Compound	Functional	Remark	Result
PdTe$_2$/single-layer MoTe$_2$	r²SCAN+rVV10	-	unrelaxed work of separation 0.287 J/m²; spacing 3.649 Å; work function of the contact 4.797 eV; change of vacuum level on adding the sheet -0.257 eV
Lu5Si3 on Si(001), with segregated Be	r2SCAN	-	interface energy 0.85 J/m²
TaP(101) (I4$_1$md)/RbCaF$_3$(100) (Pm$\bar{3}$m) contact	r²SCAN+rVV10 with HSE06 band edges	this method failed a lab check: a barrier's change between two metals on one substrate	electron barrier 2.67 eV; hole barrier 6.05 eV
Sr$_2$NBr(0001) (R$\bar{3}$m)/InVO$_4$(010) (Cmcm)	r²SCAN+rVV10 with HSE06 band edges	-	valence offset (film less substrate) 3.62 eV; conduction offset (film less substrate) 1.85 eV